formula  space group  functional  result
La₅Ag₂Au  I4/mcm  r²SCAN  mean Bader basin volume V_Bader of La 28.7 Å3; mean Bader basin volume V_Bader of Ag 31.0 Å3; mean Bader basin volume V_Bader of Au 38.0 Å3
La₄Pt₆O₁₉  I23  r²SCAN  mean Bader basin volume V_Bader of La 18.5 Å3; mean Bader basin volume V_Bader of Pt 11.7 Å3; mean Bader basin volume V_Bader of O 12.0 Å3
Zn₅Al₇  Pmm2  r²SCAN  mean Bader basin volume V_Bader of Zn 16.5 Å3; mean Bader basin volume V_Bader of Al 14.6 Å3
CuGaI₃Cl  P1  r2SCAN+rVV10  mean Bader basin volume V_Bader of Cu 16.2 Å3; mean Bader basin volume V_Bader of Ga 14.5 Å3; mean Bader basin volume V_Bader of I 45.0 Å3; mean Bader basin volume V_Bader of Cl 32.6 Å3
ordered RuGe₀.₅Si₀.₅  P4/mmm  r²SCAN  mean Bader basin volume V_Bader of Ru 15.1 Å3; mean Bader basin volume V_Bader of Ge 11.8 Å3; mean Bader basin volume V_Bader of Si 9.9 Å3
Ba₃Ag₄In₂  C2/m  r²SCAN  mean Bader basin volume V_Bader of Ba 29.8 Å3; mean Bader basin volume V_Bader of Ag 31.4 Å3; mean Bader basin volume V_Bader of In 31.0 Å3
K6CdTe4  P63mc  r2SCAN+rVV10  mean Bader basin volume V_Bader of K 24.0 Å3; mean Bader basin volume V_Bader of Cd 23.4 Å3; mean Bader basin volume V_Bader of Te 60.9 Å3
Ca₂CrRuO₆  P2₁/c  r2SCAN+U  mean Bader basin volume V_Bader of Ca 11.1 Å3; mean Bader basin volume V_Bader of Cr 7.4 Å3; mean Bader basin volume V_Bader of Ru 9.7 Å3; mean Bader basin volume V_Bader of O 11.9 Å3
Sc₆Ni₅Zn  Cmmm  r²SCAN  mean Bader basin volume V_Bader of Sc 11.0 Å3; mean Bader basin volume V_Bader of Ni 21.1 Å3; mean Bader basin volume V_Bader of Zn 20.8 Å3
C₁₈H₁₄N₄S₃  C2/c  r2SCAN+rVV10  mean Bader basin volume V_Bader of C 9.4 Å3; mean Bader basin volume V_Bader of H 6.6 Å3; mean Bader basin volume V_Bader of N 15.2 Å3; mean Bader basin volume V_Bader of S 25.2 Å3
Pt₅AlSi  P4/mmm  r²SCAN  mean Bader basin volume V_Bader of Pt 18.6 Å3; mean Bader basin volume V_Bader of Al 5.2 Å3; mean Bader basin volume V_Bader of Si 7.4 Å3
Mg₄CoSn  Immm  r²SCAN  mean Bader basin volume V_Bader of Mg 8.0 Å3; mean Bader basin volume V_Bader of Co 35.5 Å3; mean Bader basin volume V_Bader of Sn 55.7 Å3